First-principles data

## Si, at 1.5 GPa
GFN1-xTB (tight binding) results
isotropic Poisson ratio (VRH): 0.284
vL (polycrystal): 8.544 km s⁻¹
transverse acoustic velocity vT in polycrystalline form: 4.694 km s⁻¹
ΘD (elastic): 559.2 K
measured: Si (Fd-3m) at ambient pressure: transverse speed of sound = 5420 m/s, or 5.42 km/s (average value); Si (cubic, Fd-3m) at ambient pressure: longitudinal speed of sound = 8.98 km/s (0 K), Debye temperature = 645 K (single crystal); Si (diamond, Fd-3m) at ambient pressure: Poisson's ratio = 0.22 (single crystal)

## B1 RbF
DFT-LDA results
isotropic Poisson ratio (VRH): 0.311
vL (polycrystal): 3.771 km s⁻¹
transverse acoustic velocity vT in polycrystalline form: 1.975 km s⁻¹
ΘD (elastic): 240.7 K
measured: Poisson's ratio = 0.303 (rock salt, single crystal, 300 K, Hill average from single-crystal constants, ultrasonic pulse), longitudinal speed of sound = 3.416 km/s (rock salt, 295 K, Hill average of single-crystal constants, ultrasonic pulse), transverse speed of sound = 1.82 km/s (rock salt, polycrystal), Debye temperature = 228 K

## rock-salt ScN
DFT (PBEsol) results
isotropic Poisson ratio (VRH): 0.190
vL (polycrystal): 9.981 km s⁻¹
transverse acoustic velocity vT in polycrystalline form: 6.175 km s⁻¹
ΘD (elastic): 908.1 K
measured: Debye temperature = 721 K

## WAgO3 (Pm-3m, no. 221)
DFT (PBEsol) results
isotropic Poisson ratio (VRH): 0.387
vL (polycrystal): 5.793 km s⁻¹
transverse acoustic velocity vT in polycrystalline form: 2.491 km s⁻¹
ΘD (elastic): 367.9 K

## cubic PbF2
DFT-LDA results
isotropic Poisson ratio (VRH): 0.368
vL (polycrystal): 3.830 km s⁻¹
transverse acoustic velocity vT in polycrystalline form: 1.747 km s⁻¹
ΘD (elastic): 231.0 K
measured: Poisson's ratio = 0.333 (fluorite, 300 K, Hill average of single-crystal elastic constants, ultrasonic pulse), longitudinal speed of sound = 3.43 km/s (fluorite, polycrystal), transverse speed of sound = 1.717 km/s (fluorite, 300 K, Hill average of single-crystal elastic constants, ultrasonic pulse), Debye temperature = 221.2 K (fluorite, 300 K, from elastic constants, from room-temperature elastic constants, Hill average, ultrasonic pulse)

## cubic perovskite MgNaF3
PBE+D3(BJ) results
isotropic Poisson ratio (VRH): 0.249
vL (polycrystal): 6.855 km s⁻¹
transverse acoustic velocity vT in polycrystalline form: 3.960 km s⁻¹
ΘD (elastic): 572.4 K

## cubic Laves phase Al2Lu (Fd-3m, no. 227)
r2SCAN meta-GGA results
isotropic Poisson ratio (VRH): 0.190
vL (polycrystal): 5.306 km s⁻¹
transverse acoustic velocity vT in polycrystalline form: 3.281 km s⁻¹
ΘD (elastic): 403.5 K
measured: Debye temperature = 384 K (MgCu2 type, calorimetric, specific heat)

## Sn5C3 (P-43m)
r2SCAN meta-GGA results
isotropic Poisson ratio (VRH): 0.297
estimated Vickers hardness (empirical correlation): 6.386 GPa
vL (polycrystal): 4.775 km s⁻¹
transverse acoustic velocity vT in polycrystalline form: 2.565 km s⁻¹
ΘD (elastic): 312.4 K